{"formula": "RbNaCaCl4", "sg": "No. 74", "xc": "r2SCAN+rVV10 shifted to the HSE06 gap", "refractive index at long wavelengths": 1.56, "electronic permittivity": 2.44, "refractive index at 589 nm": 1.58, "birefringence at long wavelengths": 0.018, "birefringence at 589 nm": 0.020, "Abbe number": 47}
{"formula": "FrRbCu2Te2", "sg": "Cm", "xc": "HSE06", "calculated band gap [eV]": 1.25}
{"formula": "BiGaO3", "sg": "No. 148", "xc": "r2SCAN+rVV10", "electron effective mass [electron masses]": 1.10}
{"formula": "LaYRhPd", "sg": "Amm2", "xc": "r2SCAN", "elastic constant (C44) [GPa]": 24.7, "elastic constant (C55) [GPa]": 43.5, "elastic constant (C66) [GPa]": 31.2}
{"formula": "Nb6VAl", "sg": "No. 65", "xc": "r2SCAN", "mean Bader charge (Nb) [e]": 0.02, "mean Bader charge (V) [e]": 0.18, "mean Bader charge (Al) [e]": -0.27}
{"formula": "Rh2ZnAl", "sg": "No. 51", "xc": "r2SCAN", "plasma frequency [eV]": 5.58, "rms Fermi velocity [×10⁵ m/s]": 7.63, "resistivity times mean free path [×10⁻¹⁶ Ω m²]": 12.4, "lowest plasma frequency [eV]": 5.24, "highest plasma frequency [eV]": 5.85, "resistivity times mean free path along best axis [×10⁻¹⁶ Ω m²]": 11.0}
{"formula": "Mn5Rh3", "sg": "No. 65", "xc": "r2SCAN", "formation energy [eV per atom]": -0.41}
{"formula": "C35H24N2O14Rh2", "sg": "No. 2", "xc": "r2SCAN+rVV10", "electron mass (along a) [m_e]": 0.85, "electron mass (at 24° from [1−1−1]) [m_e]": 36}
{"formula": "IrInGa2", "sg": "No. 63", "xc": "r2SCAN", "plasma frequency [eV]": 4.55, "rms Fermi velocity [×10⁵ m/s]": 6.95, "resistivity times mean free path [×10⁻¹⁶ Ω m²]": 17.7, "lowest plasma frequency [eV]": 3.02, "highest plasma frequency [eV]": 5.22, "resistivity times mean free path along best axis [×10⁻¹⁶ Ω m²]": 13.6}
{"formula": "C11H17Br2InN4OS", "sg": "No. 2", "xc": "r2SCAN+rVV10", "mean Bader charge (Br) [e]": -0.62}
{"formula": "VCrPt2", "sg": "No. 123", "xc": "r2SCAN", "absorption of a small sphere in water (400 to 700 nm) [μm²/μm³]": 7.8, "absorption of a small sphere in water (700 to 1350 nm) [μm²/μm³]": 4.2}
{"formula": "Lu7Pd2Te2", "sg": "No. 44", "xc": "r2SCAN", "plasma frequency [eV]": 2.13, "rms Fermi velocity [×10⁵ m/s]": 2.35, "resistivity times mean free path [×10⁻¹⁶ Ω m²]": 29.1, "lowest plasma frequency [eV]": 0.88, "highest plasma frequency [eV]": 3.41, "resistivity times mean free path along best axis [×10⁻¹⁶ Ω m²]": 11.9}